At the HSE06 level, Pt on the Ir site (PtIr) (site 1 of 3) in Ge3 Ir4 La2 Rh1 (C222) (1 in 12) (remark: doubtful: it includes the strain energy of another functional's geometry) shows a substitutional energy of -0.14 eV.
According to HISS, the (010) surface of Sr4SbBr5 (C2/m) (6.9 Å film) (remark: doubtful: it includes the strain energy of another functional's geometry) has a specific surface energy of 0.43 J m⁻².
According to r²SCAN+D3(BJ)+SOC, Ru substituting for Ir in La2IrGe3 (P6/mmm) (1 in 4) has a substitutional energy of 0.89 eV.
According to r²SCAN, Au4 Cs3 K1 (Im-3m) has a computed band gap of 0.59 eV.
At the PET-OMat-S (machine-learned potential) level, a (110) slab of C1 N3 Nb2 Ti2 (P4mm) (10.8 Å film) shows a specific surface energy of 0.95 J m⁻².
According to r²SCAN, a (001) slab of Cu1 S1 Sc2 (Cmcm) (11.2 Å film) has a mean nearest-neighbor separation of 2.538 angstrom, a film thickness measured between the outermost atomic centers of 9.467 angstrom and a minimum nearest-neighbour distance of 2.479 angstrom.
At the r²SCAN level, a (100) slab of Co7 V3 (C2/m) (18.6 Å film) (remark: doubtful: the cells may be in different spin or electronic states, so their differences needn't come from the stated change) shows a near-Fermi-level density of states (DOS, window half-width ≈ 0.2 eV) of 0.909 states/eV per atom.
According to PBEsol, Ge on the In site (GeIn) in Cu17 In2 (R-3m) (1 in 4) has a substitutional energy of 0.87 eV.
According to PBEsol, Rh3Pt4Pd (C2/m) has a near-Fermi-level density of states (DOS, window half-width ≈ 0.4 eV) of 1.581 states/eV per atom.
According to HSE06, Ga substituting for Ge in hexagonal MnCoGe (P63/mmc) (1 in 12) (remark: doubtful: it includes the strain energy of another functional's geometry) has a substitutional energy of 0.06 eV.
At the HSE06 level, a neutral Te-site vacancy (VTe) (next to 1 Cd and 3 Zn) in Cd3 S4 Te2 Zn3 (Cm) (36-atom cell) shows a computed largest gap near E_F of 1.560 eV and a computed electronic gap between occupied and empty levels of 1.560 eV.
At the SOGGA level, the (110) surface of Mn (Pm-3n) (8.5 Å film) (remark: doubtful) shows a near-Fermi-level density of states (DOS, window half-width ≈ 0.2 eV) of 1.549 states/eV per atom, a spin polarisation of the electronic states near the Fermi level of 4.83 % and a largest local spin magnetic moment μ_spin of 2.878 μ_B.
According to HSE06, the (11-20) surface of RuCo3 (P-6m2) (5.1 Å film) (remark: doubtful) has an E_vac − E_F of 4.35 eV.
At the HSE06 level, a (100) slab of C2 Ge5 Sn3 (Imm2) (7.7 Å film) (remark: doubtful: it includes the strain energy of another functional's geometry) shows a specific surface energy of 0.70 J m⁻².
At the PBEsol level, Ag1 Au1 Mg2 (P4/mmm) shows a near-Fermi-level density of states (DOS, window half-width ≈ 0.4 eV) of 0.283 states/eV per atom.
At the r²SCAN level, Co4 Cu1 Ni2 Pt3 (Cm) shows a near-Fermi-level density of states (DOS, window half-width ≈ 0.4 eV) of 0.886 states/eV per atom, a spin polarisation of the electronic states near the Fermi level of -64.67 %, a largest local spin magnetic moment μ_spin of 2.123 μ_B and a mixing enthalpy with respect to Cm Co₄Ni₅Cu and Cm Co₄Pt₅Cu of -34.33 meV atom⁻¹.
According to r²SCAN+SOC, Pd substituting for Ir (next to 4 Ir, 6 Ta and 2 W) in Ta3WIr4 (Pmmm) (1 in 16) has a near-Fermi-level density of states (DOS, window half-width ≈ 0.4 eV) of 0.603 states/eV per atom.
At the r²SCAN level, a (001) slab of F6 K1 Sb1 (Fm-3m) (4.5 Å film) shows an EA of 3.57 eV.
According to LAK, CrMoRu6 (P-6m2) has a near-Fermi-level density of states (DOS, window half-width ≈ 0.4 eV) of 1.052 states/eV per atom.
According to mBJ, Al1 As2 In3 P2 (Cmm2) has an effective mass of electrons of 0.12 m0.
At the r²SCAN+D3(BJ)-ATM level, a sheet of Sn4GeSe10 (C2/m) (2 layers) shows an EA of 5.51 eV.
According to HISS, a neutral Sc-site vacancy (VSc) (14-fold site) in Co1 Cu2 Sc3 (Cmmm) (24-atom cell) has a near-Fermi-level density of states (DOS, window half-width ≈ 0.4 eV) of 0.613 states/eV per atom, a spin polarisation of the electronic states near the Fermi level of -8.33 %, a net μ_spin per cell of 1.236 μ_B and a largest local spin magnetic moment μ_spin of 1.771 μ_B.
At the HSE06 level, the (11-20) surface of Pb3Se2Te (P-3m1) (8.8 Å film) shows an EA of 3.46 eV.
At the r²SCAN level, Zr on the Ti site (ZrTi) (6-fold site) in Cu1 Sb5 Ti10 (C2) (1 in 20) shows a cell parameter a of 11.74 angstrom, a b-axis lattice constant of 10.51 angstrom, a c-axis lattice parameter of 5.246 angstrom, a ⟨d⟩ from the doped site to its 6 NNs of 2.777 angstrom and a volume change per atom of 1.234 %.
According to HISS, a (100) slab of Ge1 Ni4 Zn3 (I4/mmm) (9.6 Å film) has a near-Fermi-level density of states (DOS, window half-width ≈ 0.2 eV) of 0.363 states/eV per atom.
At the PBEsol level, Pd substituting for Ni (site 2 of 2) in Ni6InSn (P-6m2) (1 in 18) shows a substitutional energy of -0.20 eV.
At the PBEsol level, a neutral H interstitial in Cu3P2O8 (R3) (26-atom cell) (remark: not the ground state) shows a net μ_spin per cell of 5 μ_B and a largest local spin magnetic moment μ_spin of 0.572 μ_B.
According to r²SCAN, a (010) slab of Hf1 N2 Ti2 (Immm) (8.2 Å film) has an E_vac − E_F of 3.07 eV.
According to PBEsol, Al4 Cu1 Ir3 La2 (C222) has a near-Fermi-level density of states (DOS, window half-width ≈ 0.4 eV) of 0.686 states/eV per atom.
At the r²SCAN level, Co substituting for Pt (8-fold site) in Pt2AuZn7 (P3m1) (1 in 6) (remark: doubtful) shows a substitutional energy of 2.59 eV.
According to PBEsol+D3(BJ), a (100) slab of As1 Ba2 Bi1 Cd1 (Cmc2₁) (9.4 Å film) has an EA of 2.98 eV.
According to PBEsol, Y3Pd2Al (P4/mmm) (remark: without LO-TO splitting) has a highest Γ-point phonon frequency of 245 cm⁻¹.